Simulation summary

When an isolated [111] nanowire with a diameter of 0.99 nm, made of Au (gold) in Fm-3m (31 atoms/cell) is calculated with DFT-r2SCAN, the density of states at the Fermi level is 0.389 states/(eV atom).

When an isolated [001] nanowire with a diameter of 0.74 nm, made of NiSi (nickel monosilicide) in Pnma (20-atom Ni$_{10}$Si$_{10}$ repeat unit) is calculated with DFT-r2SCAN (remark: partly reconstructed from the ideal cut), the density of states at the Fermi level is 0.558 states/(eV atom).

When a freestanding 0.46 nm thick membrane with (111) surface orientation, made of Mo$_{3}$Al in Pm-3n (7 atomic planes thick, aluminum outermost on each side) is calculated with RPBE on rescaled r2SCAN geometries, the density of states at the Fermi level is 1.01 states/(eV atom).

When a free-standing 0.99 nm thick (001) film of Ru2Si in Pnma (16 atomic layers, both faces Si-terminated and cut 0.24 Å above the next Ru layer) is calculated with DFT-r2SCAN, the density of states at the Fermi level is 0.711 states/(eV atom).

We ran PBEsol on rescaled r2SCAN geometries on a free-standing 1.48 nm diameter [100] nanowire of CuAl2 in I4/mcm (72 atoms per repeat, as Al48Cu24) (remark: partly reconstructed from the ideal cut) and found that its density of states at the Fermi level is 0.295 states/(eV atom).

We ran PBEsol on rescaled r2SCAN geometries on a freestanding 4.01 nm thick membrane with (111) surface orientation, made of Al$_{3}$Sc (scandium trialuminide) in Pm-3m (17 ML thick) and found that its density of states at the Fermi level is 0.350 states/(eV atom).

When a freestanding 0.71 nm thick membrane with (100) surface orientation, made of CoAl (cobalt monoaluminide) in Pm-3m (5 atomic planes thick, aluminum outermost on each side) is calculated with r2SCAN on rescaled PBEsol geometries, the density of states at the Fermi level is 0.314 states/(eV atom).

We ran PBEsol + non-self-consistent spin-orbit coupling on rescaled r2SCAN geometries on a free-standing 0.54 nm thick (111) film of RhSi in P213 (8 atomic layers, unlike faces with the top one Rh-terminated and cut 0.81 Å above the next Si layer) and found that its density of states at the Fermi level is 0.748 states/(eV atom).